{"compound": "Q³ α-cristobalite SiO2(101) surface (4.9 SiOH nm⁻²)", "system": "gain peak (mostly the antisymmetric Si-O stretch of O bonded to two Si) in the infrared difference spectrum (after less before, reacting groups only, field normal to the surface, 20 cm-1 line width) of the step O-H* + SiH2I2 → O-SiH2I* + HI, cell area 1.6 nm²", "method": "r2SCAN+rVV10", "remark": "such values missed their lab check in r2SCAN+rVV10; the product may have lower forms", "harmonic wavenumber [1/cm]": 1172}
{"compound": "bare silicon (001) surface with a 2×1 reconstruction", "system": "band of the wag of SiH2 bonded to two Si (one mode per cell) at the reacting site after the step SiH2(g) → SiH2* (at the two atoms of one dimer (bare Si and bare Si)), cell area 2.4 nm²", "method": "DFT (PBEsol)", "remark": "the product may have lower forms", "harmonic wavenumber [1/cm]": 528}
{"compound": "β-Si3N4(0001) with 6.0 NH2 and 6.0 NH per nm²", "system": "band of the antisymmetric N-H stretch of NH2 bonded to Hf and Si (mixed with the N-H stretch of weakly hydrogen-bonded NH bonded to two Si; one mode per cell) at the reacting site after the step N-H* + Hf(NMe2)4 → N-Hf(NMe2)3* + HNMe2, 1.5 nm² cell", "method": "r2SCAN+rVV10", "remark": "such values missed their lab check in r2SCAN+rVV10; the product may have lower forms", "harmonic wavenumber [1/cm]": 3528, "harmonic freq. (deuterated, H → D) [1/cm]": 2594}
{"compound": "HfO2", "space_group": "Pca21", "system": "Sr–N defect pair (SrHf–NO), charge 0, at a 3-fold site of O, C1 symmetry, local vibrational mode: the only one, mainly a stretch of O-N", "method": "PBEsol at r2SCAN's lattice", "remark": "its lab check passed, but had no case like this", "harmonic wavenumber [1/cm]": 1006}
{"compound": "InGaZnO4", "space_group": "P2/m", "system": "N–Li defect pair (NO–LiZn), Ga and Zn ordered in rows, charge +3, C1 symmetry, local vibrational mode: the 2nd highest of 3 found about its light atoms, an asymmetric O-N-O stretch", "method": "RPBE at r2SCAN's lattice", "remark": "its lab check passed, but had no case like this; further local modes may be missing", "harmonic wavenumber [1/cm]": 840}